Simulation summary

YWB4 (Pbam), holes by r²SCAN with spin–orbit coupling (remark: The undoped crystal's own electrons and holes change the coefficient by 10 μV/K or more up to 10¹⁸ per cm³ at 300 K, up to 10¹⁹ at 600 K and up to 10²⁰ at 900 K, and the second set's often at heavier doping and lower temperature too. Those values, of which some even have their sign reversed, hang on the gap, and on giving electrons and holes the same relaxation time. r2SCAN usually makes a gap too narrow. HSE06 gives these bands a gap of 0.44 eV) -> thermopower at 600 K for a doping level of 1e+18 cm⁻³ -2 uV/K, thermopower at 600 K for a doping level of 1e+19 cm⁻³ 141 uV/K, thermopower at 600 K for a doping level of 1e+20 cm⁻³ 223 uV/K, thermopower at 600 K for a doping level of 1e+21 cm⁻³ 95 uV/K
Cu2CdGeTe4 (I-42m), holes by r²SCAN with spin–orbit coupling (remark: The undoped crystal's own electrons and holes change the coefficient by 10 μV/K or more up to 10¹⁹ per cm³ at 300 K, up to 10²⁰ at 600 K and up to 10²⁰ at 900 K, and the second set's often at heavier doping and lower temperature too. Those values, of which some even have their sign reversed, hang on the gap, and on giving electrons and holes the same relaxation time. r2SCAN usually makes a gap too narrow. HSE06 gives these bands a gap of 0.48 eV) -> thermopower at 600 K for a doping level of 1e+18 cm⁻³ -37 uV/K, thermopower at 600 K for a doping level of 1e+19 cm⁻³ 4 uV/K, thermopower at 600 K for a doping level of 1e+20 cm⁻³ 136 uV/K, thermopower at 600 K for a doping level of 1e+21 cm⁻³ 65 uV/K
Ca5SeS4 (C2/m, #12), holes by HSE06 with spin–orbit coupling -> thermopower at 600 K for a doping level of 1e+18 cm⁻³ 592 uV/K, thermopower at 600 K for a doping level of 1e+19 cm⁻³ 396 uV/K, thermopower at 600 K for a doping level of 1e+20 cm⁻³ 216 uV/K, thermopower at 600 K for a doping level of 1e+21 cm⁻³ 89 uV/K
Bi2Ge2O7 (C2/m), electrons by HSE06 with spin–orbit coupling -> thermopower at 600 K for a doping level of 1e+18 cm⁻³ -514 uV/K, thermopower at 600 K for a doping level of 1e+19 cm⁻³ -318 uV/K, thermopower at 600 K for a doping level of 1e+20 cm⁻³ -141 uV/K, thermopower at 600 K for a doping level of 1e+21 cm⁻³ -40 uV/K
BaSrCu2Se2F2 (P4mm), holes by r²SCAN with spin–orbit coupling -> thermopower at 600 K for a doping level of 1e+18 cm⁻³ 680 uV/K, thermopower at 600 K for a doping level of 1e+19 cm⁻³ 482 uV/K, thermopower at 600 K for a doping level of 1e+20 cm⁻³ 288 uV/K, thermopower at 600 K for a doping level of 1e+21 cm⁻³ 110 uV/K
copper rhodium oxide (CuRhO2) (P63/mmc, #194), electrons by HSE06 with spin–orbit coupling -> thermopower at 600 K for a doping level of 1e+18 cm⁻³ -679 uV/K, thermopower at 600 K for a doping level of 1e+19 cm⁻³ -481 uV/K, thermopower at 600 K for a doping level of 1e+20 cm⁻³ -286 uV/K, thermopower at 600 K for a doping level of 1e+21 cm⁻³ -120 uV/K
Sr3Al3Ge2SbO14 (P321, #150), holes by HSE06 with spin–orbit coupling (remark: The holes are so heavy that they may hop rather than move in bands, which the calculation assumes) -> thermopower at 600 K for a doping level of 1e+18 cm⁻³ 814 uV/K, thermopower at 600 K for a doping level of 1e+19 cm⁻³ 615 uV/K, thermopower at 600 K for a doping level of 1e+20 cm⁻³ 417 uV/K, thermopower at 600 K for a doping level of 1e+21 cm⁻³ 220 uV/K
indium tantalate (C2/m, #12), electrons by HSE06 with spin–orbit coupling -> thermopower at 600 K for a doping level of 1e+18 cm⁻³ -541 uV/K, thermopower at 600 K for a doping level of 1e+19 cm⁻³ -344 uV/K, thermopower at 600 K for a doping level of 1e+20 cm⁻³ -163 uV/K, thermopower at 600 K for a doping level of 1e+21 cm⁻³ -54 uV/K